The (11-20) surface plane of CdKSbCl<sub>6</sub> (P312, no. 149) (13.7 Å film) was studied in N12, where its computed bandgap equals 3.43 eV.

Within SevenNet-l3i5 (machine-learned potential), FeTa<sub>5</sub> (P4/mmm, no. 123) is found to have a frequency of the lowest Γ-point optical mode (negative values denote imaginary frequencies) of 41.20 cm⁻¹.